DFT results

rVV10 gives ZrSn2S3Se3 [P3m1] (-0.5% biaxial strain in the (0001) plane) a calculated bandgap of 0.32 eV.